Computed values

r2SCAN predicts that a Hf_{Ga} center in wurtzite GaN (P63mc, #186) (minimum-energy configuration at every charge state) (remark: not checked against measurements) has a charge-state +1 relaxation volume, Fermi level pinned to the valence band edge of 7.4 Å3, a defect relaxation volume in charge state +1 at EF = E_CBM of 13.1 Å3, a strain derivative of the defect formation energy, dE_f/dε, for biaxial tension in the (001) plane, q = +1, EF at the VBM of -199 meV/% and a formation energy strain slope, uniaxial tension ∥ [100], q = +1, EF − E_VBM = 0 of -67 meV/%.